Computed values

- bromellite (BeO), Zn at an interstitial site: hybrid DFT (HSE06) (remark: the guest may have taken a host atom's site) r_min(Zn–O), charge state q = +2 1.81 Å, r_min(Zn–O), charge state q = +1 1.85 Å, r_min(Zn–O), charge state q = 0 1.89 Å
- anatase TiO2 (space group I41/amd), Zn on Ti's site: DFT (r2SCAN) (remark: this charge state isn't settled) r_min(Zn–O), charge state q = +4 1.88 Å, displacement of Zn from the lattice site in charge state +4 0.32 Å, r_min(Zn–O), charge state q = +3 1.90 Å, displacement of Zn from the lattice site in charge state +3 0.23 Å, r_min(Zn–O), charge state q = +1 1.86 Å, displacement of Zn from the lattice site in charge state +1 0.57 Å
- corundum-type Ga2O3, Zn incorporated on the Ga sublattice: DD-RSH-CAM r_min(Zn–O), charge state q = +1 1.91 Å, displacement of Zn from the lattice site in charge state +1 0.33 Å, r_min(Zn–O), charge state q = -1 1.99 Å, displacement of Zn from the lattice site in charge state -1 0.12 Å
- ordered Hf0.5Zr0.5O2 (space group P21, monoclinic), Zn at an interstitial site, ordered alloy: DFT (r2SCAN) r_min(Zn–O), charge state q = 0 1.99 Å
- ZrO2 (space group P42/nmc), Zn on Zr's site: DFT (r2SCAN) r_min(Zn–O), charge state q = +3 1.91 Å, displacement of Zn from the lattice site in charge state +3 0.69 Å, r_min(Zn–O), charge state q = 0 1.94 Å, displacement of Zn from the lattice site in charge state 0 0.34 Å
- ferroelectric LiTaO3 (space group R3c), interstitial Zn: DD-RSH-CAM (remark: the guest may have taken a host atom's site) r_min(Zn–O), charge state q = +2 2.00 Å, r_min(Zn–O), charge state q = +1 2.01 Å
- ordered PbZr0.5Ti0.5O3 (space group R3m, rhombohedral), Zn incorporated on the Pb sublattice, at the 3a Wyckoff position with 9 O nearest neighbours, average distance 2.77 Å: DFT (r2SCAN) (remark: this charge state isn't settled) r_min(Zn–O), charge state q = +2 1.98 Å, displacement of Zn from the lattice site in charge state +2 0.69 Å, r_min(Zn–O), charge state q = +1 1.91 Å, displacement of Zn from the lattice site in charge state +1 1.37 Å, r_min(Zn–O), charge state q = 0 2.02 Å, displacement of Zn from the lattice site in charge state 0 1.24 Å
- hafnon (HfSiO4), Zn at an interstitial site: DFT (r2SCAN) r_min(Zn–O), charge state q = +2 1.91 Å, r_min(Zn–O), charge state q = 0 1.83 Å, r_min(Zn–O), charge state q = -2 1.88 Å